{"compound": "thallium(I) orthoborate", "space_group": "P6₃/m", "method": "optB86b-vdW", "ΔH_f [eV/atom]": -1.40}
{"compound": "La₅ThIn₂", "space_group": "I4/mmm", "method": "anisotropic Eliashberg theory in PBEsol", "superconducting transition temperature from anisotropic Eliashberg theory [K]": 9.8}
{"compound": "Ge2Sb2Te5", "space_group": "P3m1", "expt.": "Ge2Sb2Te5 (trigonal, P-3m1): density = 6.441 g/cm³ (X-ray density)", "method": "r2SCAN+D4", "theoretical density [g/cm^3]": 6.24, "decomposition energy (negative if stable) [meV per atom]": 24}
{"compound": "LaInH₆", "space_group": "R-3", "system": "temperature: 300, bands: hse06, carriers: holes, doping: 19", "method": "strained cells' levels (r2SCAN, without spin-orbit coupling)", "hole deformation potential [eV]": 1.3}